DFT results

Li3MgPb4 (Im-3m)
functional: isotropic Eliashberg theory in PBEsol
superconducting Tc within the isotropic approximation to Eliashberg theory: 2.7 K

GeSb2Se4 (R-3m)
functional: DFT-r2SCAN
total magnetic moment per atom: 0.00 Bohr magnetons per atom

Cs2In3 (I4/mmm)
functional: r2SCAN+rVV10
mass per unit volume: 5.15 g/cm³
energy relative to competing phases: -30 meV atom⁻¹
cohesive energy: 2.21 eV per atom

lithium azide (C2/m)
functional: r2SCAN+D4
atomic volume: 10.5 A^3/atom